SG4 gives Ge substituting for Ga (next to 12 Ga) in AgGa7 (Fm-3m) (1 in 28) (remark: doubtful) an average DOS within approximately ±0.4 eV of the Fermi level of 0.399 states/eV per atom.
r2SCAN meta-GGA gives the (11-20) surface of PtNi3Cu2Al4 (P3m1) (6.0 Å film) an average DOS within approximately ±0.2 eV of the Fermi level of 0.511 states/eV per atom.
r²SCAN+D3(BJ) gives a Te-for-S substitution (site 3 of 3) in monoclinic HfS3 (P2_1/m) (1-in-24 replacement) a unit cell dimension a of 5.181 Å, a b lattice parameter of 3.611 Å, a cell length c of 9.011 Å, an average distance from the dopant site to its 4 nearest neighbors of 2.837 Å and a ΔV_atom/V_atom of 2.522 %.
r2SCAN meta-GGA gives Ti substituting for Hf (next to 9 Au and 1 Pd) in Hf2PdAu3 (P4mm) (1 in 8) an average DOS within approximately ±0.4 eV of the Fermi level of 0.330 states/eV per atom.
HSE06 hybrid DFT predicts that monoclinic Ga2S2Te (Cc) has a calculated band gap of 2.7 eV.
rigid-ion Morse (force field) gives orthorhombic Ca4SiGeO8 (Cmmm) an isotropic shear modulus μ (Hill approximation) of 78.52 GPa, an E_VRH of 204.0 GPa, a frequency of the highest optical mode at Γ in the computed cell of 976.3 1/cm, an enthalpy of mixing ΔH_mix from the I4/mmm end members Ca2SiO4 and Ca2GeO4 of 0.072 meV/atom, a Poisson's ratio νH in the Hill approximation of 0.299 and a polycrystalline P-wave velocity of 8.210 km s⁻¹.
r2SCAN meta-GGA gives the (11-20) surface of RhCo3Ni2 (P3m1) (7.6 Å film) a magnetization M of 1.4 μ_B/atom.
DFT-LDA gives a neutral Mg-on-Co antisite in cubic MgRhCoSi (F-43m) (vs. pure elements, 32 atoms/cell) (remark: doubtful: it includes the strain energy of another functional's geometry) a defect formation energy of 1.4 eV.
HSE06 hybrid DFT predicts that As substituting for Se in ZnGa2Se4 (P-42m) (1 in 16) has a ΔE_sub of 1.7 eV.
r²SCAN+D3(BJ) gives an O-for-N substitution (site 4 of 4) in orthorhombic Ti5VN3 (Cmmm) (1-in-12 replacement) a ΔE_sub of -1.5 eV.
r²SCAN+rVV10 gives a Bi-for-Se substitution in tetragonal MnSe (P4/nmm) (1-in-16 replacement) a unit cell dimension a of 4.197 Å, a cell length c of 5.362 Å, an average distance from the dopant site to its 4 nearest neighbors of 2.826 Å and a ΔV_atom/V_atom of 1.442 %.
DFT (PBEsol) predicts that the orthorhombic Sr2Ga3 (100) surface (Fdd2) (d_slab = 15.6 Å) has a surface energy σ of 0.8 J m-2.